r²SCAN+rVV10 gives a Si atom (in a molecule with no bond to the surface; bonded to 3 O and C) of intact adsorbed Si(nPr)(OMe)3 on β-Si3N4(0001) with 6.0 NH2 and 6.0 NH per nm² (coverage 0.67 per nm²) a shortest Si–O bond of 1.63 angstrom, a length of the longest silicon–oxygen bond of 1.64 angstrom, a r(Si-C) of 1.85 angstrom and a height z (z = 0 at the top heavy atom of the adsorbate-free surface) of 3.3 angstrom.